{"compound": "Sr₃CuAg₂As₃", "space_group": "R32, No. 155", "system": "-3% biaxial strain in the (10-10) plane", "method": "v2-sregTM", "mean density of states in a window of roughly ±0.2 eV centred on E_F [states/eV per atom]": 0.173}